According to r2SCAN, GdAgO [P4/nmm] has a net magnetic moment of 2.33 μB per atom.
According to AM05+U+SOC, cubic Cs2 Cu1 F6 Pb1 [Fm$\bar{3}$m] (on the lattice of Cs2AgPbF6) has a net magnetic moment of 0.10 μB per atom.
According to r2SCAN, rhombohedral Co3 Ti1 [R$\bar{3}$m] (remark: doubtful) has a net magnetic moment of 0.71 μB per atom.
At the r²SCAN+D3(BJ) level, V3S3SeTe2 [Cm] (on the lattice of Mo3S3SeTe2) shows a net magnetic moment of 0.33 μB per atom.
At the HSE06 level, rhombohedral Mn1 V1 Zr2 [R$\bar{3}$m] shows a net magnetic moment of 0.96 μB per atom.
At the LAK level, tetragonal manganese selenide [I$\bar{4}$m2] shows a net magnetic moment of 0.00 μB per atom.
At the LDA level, tetragonal Fe1 Mn2 Ta3 [P4/mmm] (on the lattice of V3Mn2Fe) shows a net magnetic moment of 0.00 μB per atom.
At the sX-LDA level, cubic Gd3 N1 Sc1 [Pm$\bar{3}$m] shows a net magnetic moment of 5.19 μB per atom.
At the MS-PBEl level, YMnPb [P63/mmc] (on the lattice of ScMnPb) shows a net magnetic moment of 1.08 μB per atom.
According to HSE03, rhombohedral Co1 O8 Rh3 [R$\bar{3}$m] has a net magnetic moment of 0.33 μB per atom.
At the rVV10 level, orthorhombic Nb1 S8 Ta2 Ti1 [Pmm2] shows a net magnetic moment of 0.07 μB per atom.
According to r2SCAN, Ba2RuZnO6 [Fm-3m] (-2% uniaxial strain along [111]) (remark: not the ground state) has a net magnetic moment of 0.20 μB per atom.
At the r2SCAN level, rhombohedral F6 V1 Zn1 [R$\bar{3}$m] shows a net magnetic moment of 0.12 μB per atom.
According to LDA, AuNi5 [Cmmm] has a net magnetic moment of 0.45 μB per atom.
At the optB88-vdW level, tetragonal Ag1 Ni5 [P4/mmm] (on the lattice of Ni5Cu) shows a net magnetic moment of 0.44 μB per atom.
According to HSE06, tetragonal Fe6 Ge1 Sn1 [P4/mmm] (on the lattice of Fe6AlGe) has a net magnetic moment of 2.11 μB per atom.